binary-encounter-Bethe (BEB) theory on Hartree-Fock orbitals with an ωB97M-V threshold gives gaseous InMe(Me-amd) (name: (N,N'-dimethylacetamidinato)(methyl)indium) (remark: not checked against measurements) a maximum total ionisation cross section by electron impact of 21.2 Å² and a peak position of the electron-impact ionization cross section of 76 eV.